DFT results

| formula | functional | remark | result |
|---|---|---|---|
| ScTaO4(010) on top of Na2PtO2(011) | r2SCAN+rVV10 | - | ideal work of separation 1.21 J/m²; shortest nearest-neighbour distance across the interface 2.12 Å; interfacial dipole energy 2.56 eV |
| Fd-3m LiGa(110) on Fm-3m MgO(100) | r2SCAN+rVV10 | this method failed a lab check: work of separation | ideal work of separation 0.59 J/m² |
| YP(100) on top of VB(010) | r2SCAN+rVV10 | - | ideal work of separation 2.55 J/m²; shortest nearest-neighbour distance across the interface 2.21 Å; contact potential 0.05 eV |
| CoSi2(111) on top of YOF(0001) | r2SCAN+rVV10 | this method failed a lab check: work of separation | ideal work of separation 0.44 J/m² |
| P21/c Pb2O3(100) on Fm-3m PbTe(110) | r2SCAN+rVV10 | - | ideal work of separation 0.44 J/m²; shortest nearest-neighbour distance across the interface 2.32 Å; interfacial dipole energy -0.64 eV |
| YCuO2(11-22) on top of BaZrO3(100) | r2SCAN+rVV10 | - | ideal work of separation 1.94 J/m²; shortest nearest-neighbour distance across the interface 2.05 Å; interfacial dipole energy 0.03 eV |
| GaSb(100) on top of Cu2HgSiTe4(001) | r2SCAN+rVV10 | - | ideal work of separation 1.06 J/m²; shortest nearest-neighbour distance across the interface 2.51 Å; interfacial dipole energy 0.55 eV |
| Sr(111)/ThO2(111) stack | r2SCAN+rVV10 | this method failed a lab check: a work of adhesion's change between two substrates | ideal work of separation 0.59 J/m²; adhesion work (no more than twice the surface energy of the metal) 0.59 J/m² |
| BAs(110) on top of BaMg2Sb2(0001) | r2SCAN+rVV10 | - | ideal work of separation 0.48 J/m²; shortest nearest-neighbour distance across the interface 2.24 Å; interfacial dipole energy 1.42 eV |
| Hf3Te2(001) on top of LaCd(100) | r2SCAN+rVV10 | - | ideal work of separation 1.46 J/m²; shortest nearest-neighbour distance across the interface 3.12 Å; contact potential 1.20 eV |
| Pm-3m SrHg(110) on P-62m TaN(10-11) | r2SCAN+rVV10 | - | ideal work of separation 2.19 J/m²; shortest nearest-neighbour distance across the interface 2.42 Å; contact potential -1.10 eV |
| GeSe(001) on top of Sr2Nb2O7(010) | r2SCAN+rVV10 | - | ideal work of separation 0.36 J/m²; shortest nearest-neighbour distance across the interface 1.91 Å; interfacial dipole energy 0.25 eV |
| CeO2(111) on top of Th3N4(0001) | r2SCAN+rVV10 | - | ideal work of separation 2.50 J/m²; shortest nearest-neighbour distance across the interface 2.31 Å; interfacial dipole energy 0.38 eV |
| Zn(0001) on KMgF3(110) (cubic perovskite structure) | r2SCAN+rVV10 | this method failed a lab check: a work of adhesion's change between two substrates | ideal work of separation 0.39 J/m²; adhesion work (no more than twice the surface energy of the metal) 0.39 J/m²; contact angle 109 deg |
| Ag(111)/B-terminated VB2(0001) stack | r2SCAN+rVV10 | - | ideal work of separation 2.44 J/m²; adhesion work (no more than twice the surface energy of the metal) 2.44 J/m²; contact angle 13 deg; interlayer distance at the interface 2.20 Å |
| P21/m TaS3(10-1) on P42/mnm MgF2(110) | r2SCAN+rVV10 | this method failed a lab check: work of separation | ideal work of separation 0.22 J/m² |